LDA gives tetragonal Ca3Al2O6 (101) (space group #139) (7.2 Å film) a VBM depth below vacuum of 5.40 eV.
r²SCAN+SOC predicts that Hg replacing Al in hexagonal ZrAgAl (space group #194) (1 in 12) (remark: doubtful: it includes the strain energy of another functional's geometry) has a substitution energy of 0.40 eV.
PBEsol predicts that a neutral missing Cu atom in cubic BaCuAs (space group #198) (24-atom cell, from the pure elements) has a formation energy of 0.67 eV.
TASK gives TiSiO4 (space group P-421m) a theoretical lowest direct band-gap energy E_dir of 2.592 eV.
PBEsol gives monoclinic BiTeS (110) (space group #12) (4.1 Å film) (remark: doubtful) a work function φ of 4.13 eV.
HSE06 predicts that CdHgZn2Se4 (space group Pm) has a theoretical band gap E_g of 1.33 eV.
HSE06 gives Ta substituting for Zr (14-fold site) in Zr3AlN (space group Cmcm) (1 in 18) a DOS within ~0.4 eV of E_F of 0.412 states/eV per atom.
PBEsol gives Ba substituting for Sr (8-fold site) in Sr2B2S5 (space group P1) (1 in 8) a substitution energy of -0.02 eV.
HSE06 gives orthorhombic ordered In0.25Ga0.5Al0.25P0.5As0.5 (space group #42) an average volume per atom of 22.8 Å³/atom.
PET-OMat-S (machine-learned potential) gives trigonal MgRh3In2 (11-20) (space group #164) (8.9 Å film) a surface energy per unit area of 1.36 J/m2.
PBEsol predicts that Se substituting for Cl (site 1 of 2) in Na2CdSnCl6 (space group R3) (1 in 24) has a total magnetic moment per cell of 1 Bohr magnetons and a largest on-site spin moment of 0.238 Bohr magnetons.
PBEsol predicts that monoclinic BaCoTe2O8 (100) (space group #12) (12.7 Å film) has a largest on-site spin moment of 2.420 Bohr magnetons.
MS-PBEl predicts that Au4Ag3 (space group Immm) has a DOS within ~0.2 eV of E_F of 0.244 states/eV per atom.
PBEsol gives tetragonal Ti3MoCu2 (101) (space group #123) (11.8 Å film) a DOS within ~0.2 eV of E_F of 1.265 states/eV per atom.
HSE06 gives a neutral F interstitial in TlCuSe (space group P4/nmm) (24-atom cell, from the pure elements) (remark: doubtful: it includes the strain energy of another functional's geometry) a formation energy of -2.32 eV.
HSE06 gives Nb replacing Al in rhombohedral Ti3AlC (space group #166) (1 in 7) a substitution energy of 1.49 eV.